Calculated properties

formula, system, functional, remark, result
Al(Me-amd)(C₂H₅)₂ on the Al/Sc-terminated Al₃Sc(111) surface, "Me-amd: N,N'-dimethylacetamidinate", rev-vdW-DF2, -, maximum C-N bond length within the adsorbate 1.48 Å; internal Al-N bond length of the adsorbate 2.08 Å
Ti(CH3NCH2)(N(CH3)2)2Cp adsorbed on N/Ti-terminated TiN(100), -, rev-vdW-DF2, -, maximum C-N bond length within the adsorbate 1.47 Å; maximum C-C bond length within the adsorbate 1.45 Å
surface-bound Ni(CH₃CH(CH₂)NC(CH₃)NCH(CH₃)CH₃) on the aluminum/nickel-terminated (110) facet of NiAl, -, rev-vdW-DF2, -, maximum C-N bond length within the adsorbate 1.49 Å; internal Ni-N bond length of the adsorbate 1.88 Å
adsorbed CH₃NCH₂ on the Al-terminated γ-TiAl(110) surface, -, rev-vdW-DF2, -, maximum C-N bond length within the adsorbate 1.47 Å
Ni(CH3CH(CH3)NC(CH3)NC(CH3)CH3)(iPr-amd) adsorbed on Ni-terminated δ-Ni2Si(100) (axes b < a < c), "iPr-amd: N,N'-diisopropylacetamidinate", rev-vdW-DF2, "some starts fell apart, so it may be short-lived", maximum C-N bond length within the adsorbate 1.52 Å
W(CH3C(CH2)(CH3)N)((CH3)3CN) adsorbed on Si-terminated tetragonal WSi2(112), -, rev-vdW-DF2, -, maximum C-N bond length within the adsorbate 1.49 Å
Al(Me-amd)(C2H5) adsorbed on Al-terminated RuAl(100), "Me-amd: N,N'-dimethylacetamidinate", rev-vdW-DF2, -, maximum C-N bond length within the adsorbate 1.57 Å